* Ca2PF (Pmmn, orthorhombic): r2SCAN meta-GGA (remark: without LO-TO splitting) top optical phonon 347 cm⁻¹
* Ni20Ga3B6 (Fm-3m, cubic): r2SCAN meta-GGA vibrational free energy (50 K) 51 meV/atom, vibrational free energy (100 K) 49 meV/atom, vibrational free energy (200 K) 38 meV/atom, vibrational free energy (298 K) 18 meV/atom, vibrational free energy (600 K) -83 meV/atom, vibrational free energy (1000 K) -275 meV/atom
* La3(BO3)S3 (P-1, triclinic), evaluated at temperature T = 300 K: r2SCAN meta-GGA lattice thermal conductivity 2.8 W/(m K), isotopically pure lattice thermal conductivity 2.8 W/(m K), lattice thermal conductivity in 100 nm grains 1.9 W/(m K), lattice thermal diffusivity 1.6 mm²/s, isochoric heat capacity 1.74 MJ/(m³ K), heat capacity weighted anharmonic linewidth percent of frequency 2.2
* Ca2InGaO5 (Cmc21, orthorhombic): r2SCAN meta-GGA powder d 1.40 pm/V, largest d with pump and harmonic polarised alike 2.44 pm/V, Miller ratio 0.069 pm/V
* Ag2ScAlTe4 (I-4, tetragonal): r2SCAN+rVV10 mean phonon frequency (Ag) 76 cm-1, mean phonon frequency (Sc) 208 cm-1, mean phonon frequency (Al) 276 cm-1, mean phonon frequency (Te) 102 cm-1
* NiIn2GeO6 (R3, rhombohedral): r2SCAN+U (remark: without LO-TO splitting) top optical phonon 663 cm⁻¹
* Ag2PtF6 (R-3): r2SCAN+rVV10 energy above hull 0.0 meV/atom, cohesive energy 3.42 eV/atom, density 7.15 g/cm³, formation energy with spin-orbit coupling -1.458 eV/atom
* GaAl(BO3)2 (R-3, rhombohedral), electrons: r2SCAN+SOC Seebeck coefficient at 900 K (doping 1e+18 per cm³) -661 μV/K, Seebeck coefficient at 900 K (doping 1e+19 per cm³) -463 μV/K, Seebeck coefficient at 900 K (doping 1e+20 per cm³) -268 μV/K, Seebeck coefficient at 900 K (doping 1e+21 per cm³) -96 μV/K